Simulation summary

| Compound | Symmetry | Method | Shear modulus [GPa] | Young's modulus [GPa] |
|---|---|---|---|---|
| Bi6O8Te | R-3 | r2SCAN | 18 | 41 |
| Pd3Na4Ge4 | P4/mnc | r2SCAN+rVV10 | 19 | 50 |
| Ba8K3CsO10 | P-3m1 | r2SCAN+rVV10 | 19 | 47 |
| Ga2Au4Ge7 | Amm2 | r2SCAN | 28 | 75 |
| Mn6B5C | Amm2 | r2SCAN | 188 | 449 |
| Ti5Hf3Sc | P-62m | r2SCAN | 65 | 160 |
| Al2AgNaSe4 | I-4 | r2SCAN+rVV10 | 13 | 35 |
| TiV2O4(OH)2 | Pnma | r2SCAN+U | 60 | 153 |
| Pd3NaAsP5 | C2/c | PBEsol | 46 | 119 |
| double perovskite FeCoLa2O6 | R-3 | r2SCAN+U | 82 | 214 |
| NiAgO2 | C2/m | r2SCAN | 25 | 70 |
| Ce2O(PO4)2 | Cmce | r2SCAN+U | 37 | 101 |
| Ir3PtPb4O14 | R-3m | r2SCAN | 94 | 239 |
| Ac2LaBa2AsS4 | I4/mmm | r2SCAN | 34 | 86 |
| Mo2W3O15 | R3c | r2SCAN+U+rVV10 | 33 | 81 |
| Nd3InB24 | Im-3m | r2SCAN | 112 | 276 |
| WTi3O9 | C2 | r2SCAN+U | 89 | 227 |
| Al10MgO16 | R3m | r2SCAN | 113 | 287 |
| Zn3Be12Cu8Zr2Sc4 | I4/mmm | r2SCAN | 88 | 213 |
| TaWCoNiB2 | Pmn21 | r2SCAN | 198 | 492 |
| AlGeTaO6 | Pbcn | r2SCAN | 143 | 361 |
| GeAs | R3m | r2SCAN | 23 | 57 |
| YCuO2 | P21/m | r2SCAN+U | 32 | 88 |
| Ru2MgS3 | I4/mmm | r2SCAN | 32 | 81 |
| Cr2Li4Si3O10 | C2/c | r2SCAN+U | 51 | 126 |
| V7PtMg32O40 | P2/m | r2SCAN+U | 123 | 296 |
| Hf2LaN3 | P-3m1 | r2SCAN | 147 | 356 |
| GaLaSe3 | Pnma | r2SCAN | 33 | 85 |
| TiScY2Ge2 | Pccm | r2SCAN | 57 | 139 |
| In8Se7S5 | Imm2 | r2SCAN+rVV10 | 16 | 44 |
| Zr8GeSi7 | C2 | r2SCAN | 96 | 236 |
| Co4Ce3CaSi4 | P4mm | r2SCAN | 37 | 94 |